We ran Quantum ESPRESSO (PBE, equivalent core) on the H–Si–S–Si–CH3 dimer configuration under +1% strain and found that its ΔBE(Si 2p, right atom) is 0.84 eV.

When the F–Si–Si–Br surface dimer under +2% strain is calculated with VASP (PBE, half hole), the ΔBE(Si 2p, right atom) is 0.58 eV.